Simulation summary

With transition-state theory on r2SCAN+rVV10, we obtain for the reaction NH2* + BuSH → SBu* + NH3 (BuSH = butanethiol) on AlN(0001), with NH2 on three in four of the top Al atoms and NH3 on the rest (1.00 nm² cell, gas at 10 Pa) (remark: not checked against measurements; the polar slab has an unscreened field) an EA (Arrhenius) for volatile product desorption at 250 °C of 0.16 eV, a lg(A/s⁻¹), desorption of the gaseous product, T = 250 °C of 13.7 and a base-10 logarithm of the product desorption rate constant in s⁻¹ at 250 °C of 12.1.
Calculations on a surface O atom (bonded to Ga, and to C of the adsorbate; 0.4 Å above the adsorbate-free surface's top heavy atom) beside intact adsorbed CoCp(CO)2 on bare a-InGaZnO₄ (adsorption density 0.86 nm⁻²) with r2SCAN+rVV10 (remark: one small patch, and a learned potential made the glass; a bond of the surface opens) yield a d(O–Ga) of 1.86 Å and a surface–adsorbate O–C bond length of 1.32 Å.